Formula, Space group, System, Functional, Remark, Result, experiment
Mg2Zn3O5, R3m, -3% uniaxial strain along [0001], DFT-PBE, -, lattice constant a 3.295 Å; lattice constant c 38.60 Å; density 4.458 g/cm³; mean distance to the nearest neighbour 1.980 Å; shortest distance from Mg to its first shell of neighbours 1.974 Å; longest distance from Mg to its first shell of neighbours 1.982 Å, -
Hf3V2S10, P-3m1, lattice parameters set to Hf3V2Se10 values, PBE+D3(BJ), -, density of states within about 0.4 eV of the Fermi level 0.399 states/eV per atom; spin polarisation near the Fermi level 83.28 %; largest spin moment on one atom 1.171 μB, -
B3NP2, Imm2, "+3% biaxial strain in the (100) plane, other dimensions held", DFT-PBE, doubtful, mean electron mass 0.39 m_e, -
AgNO2, Imm2, +2.4% uniaxial strain along [100], PET-MAD-S 1.6+D3(BJ) (machine-learned potential), without LO-TO splitting, top optical phonon 1292 cm-1, -
SnGeO4, P2/c, (100)-plane biaxial strain: -1.2%, B3LYP, -, calculated smallest direct gap 3.989 eV, -
In2AlP2Bi, P3m1, -, DFT (LDA), -, density of states within about 0.2 eV of the Fermi level 0.210 states/eV per atom, -
wurtzite AlN, P63mc, "+1.5% biaxial strain in the (0001) plane, other dimensions held", HSE06@PBE, -, calculated band gap 5.03 eV, "unstrained AlN (2H, P63mc): band gap 6.2 eV (direct)"
WNbS2Te2, -, 2D slab, DFT-PBE, -, density of states within about 0.2 eV of the Fermi level 0.602 states/eV per atom, -
Ge4Si3, R3m, (0001)-plane biaxial strain: -2.4%, GFN1-xTB (tight binding), -, "energy relative to the unstrained cell 13.94 meV/atom; mean in-plane stress, positive in tension -4.127 GPa", -
Sc2GeSi, Amm2, -, DFT-PBE, -, density of states within about 0.2 eV of the Fermi level 0.503 states/eV per atom; mean Fermi velocity 4.423 10⁵ m/s, -
Zn2SnSiO6, R3, (0001)-plane biaxial strain: +2.4%, DFT-PBEsol, -, strain normal to the (0001) plane -1.579 %, -
Hg2SSe, P3m1, -2% biaxial strain in the (0001) plane, DFT-PBE, -, lattice constant a 4.250 Å; lattice constant c 7.221 Å; density 7.531 g/cm³; mean distance to the nearest neighbour 2.610 Å; shortest distance from Se to its first shell of neighbours 2.675 Å; longest distance from Se to its first shell of neighbours 2.702 Å, -
CuCo2S4, Fd-3m, at 5 GPa, DFT-PBEsol, without LO-TO splitting, top optical phonon 438 cm-1, -
InAlO3, R3c, -, DFT-r2SCAN, -, mean electron mass 0.31 m_e, -
AlB3N4, P3m1, (11-20)-plane biaxial strain: +1%, GW (G0W0@PBE), -, calculated smallest direct gap 6.370 eV, -
IrWO5, Amm2, -, DFT-PBE, -, energy of formation -1.38 eV/atom, -